DFT results

According to harmonic transition-state theory on RPBE//rev-vdW-DF2, the reaction Rh(hfac)(CO)2* → Rh(CO)2* + hfac* on Rh(111) precovered with 10.2 Si per nm² (1.57 nm² cell, hfac: hexafluoroacetylacetonate) (remark: the surface itself rearranges; may be too fast, as any rise to the separated fragments isn't counted) has a log10 of the forward rate constant in s⁻¹ (200 °C) of 11.3, a log10 of the forward rate constant in s⁻¹ (300 °C) of 11.6 and a log10 of the forward rate constant in s⁻¹ (400 °C) of 11.8.
At the harmonic transition-state theory on optB88-vdW//rev-vdW-DF2 level, the formation of IrH(CO)3* and CO* from IrH(CO)4* on iridium (111) precovered with NH at an areal density of 5.8 × 10¹⁴ cm⁻² (1.03 nm² of surface per periodic cell) (remark: the same calculation in rev-vdW-DF2 missed its lab check on clean surfaces' barriers; the layer rearranges into a higher form than its reference, and a lower one may exist; an adsorbed state may be short-lived; an earlier saddle may be higher; may be too fast, as any rise to the separated fragments isn't counted) shows a log10 of the forward rate constant in s⁻¹ (200 °C) of 11.7, a log10 of the forward rate constant in s⁻¹ (300 °C) of 11.9 and a log10 of the forward rate constant in s⁻¹ (400 °C) of 12.0.
At the harmonic transition-state theory on r²SCAN+rVV10//rev-vdW-DF2 level, the reaction Ru(C2H5)Cp(CO)2* + H* → RuCp(CO)2* + C2H6* on Ru(10-11) (remark: the same calculation in rev-vdW-DF2 missed its lab check on barriers; the barrier may be far too high, as the path may not begin at the reactant's lowest pose) shows a log10 of the forward rate constant in s⁻¹ (200 °C, per site at unit coverages) of -7.0, a log10 of the forward rate constant in s⁻¹ (300 °C, per site at unit coverages) of -3.4, a log10 of the forward rate constant in s⁻¹ (400 °C, per site at unit coverages) of -0.8 and a log10 of the backward rate constant in s⁻¹ (300 °C, per site at unit coverages) of -11.1.
At the harmonic transition-state theory on rev-vdW-DF2 level, the reaction MoO2I2* → MoOI2* + O* on Mo(110) precovered with 7.1 CH3 per nm² (1.12 nm² cell) (remark: this method missed its lab check on clean surfaces' barriers; the saddle has no imaginary mode on a rigid slab; may be too fast, as any rise to the separated fragments isn't counted) shows a log10 of the forward rate constant in s⁻¹ (200 °C) of 6.3, a log10 of the forward rate constant in s⁻¹ (300 °C) of 7.5, a log10 of the forward rate constant in s⁻¹ (400 °C) of 8.3 and a log10 of the reaction probability per collision from the gas (300 °C, if the layer doesn't block it) of 0.0.
At the harmonic transition-state theory on rev-vdW-DF2 level, loss of one H atom from adsorbed AlHF to the surface, forming AlF* and H*, on Al-terminated Ni2Al3(10-11) (remark: this method missed its lab check on barriers) shows a log10 of the forward rate constant in s⁻¹ (200 °C) of 9.0, a log10 of the forward rate constant in s⁻¹ (300 °C) of 9.7, a log10 of the forward rate constant in s⁻¹ (400 °C) of 10.2 and a log10 of the backward rate constant in s⁻¹ (300 °C, per site at unit coverages) of 7.9.